First-principles data

ScCoGe, film with its surfaces parallel to the (10-10) planes, ~11 Å thick, indexed on the ordered crystal's axes, outermost Sc replaced by Y by DFT (PBEsol) => vacuum work function 3.19 eV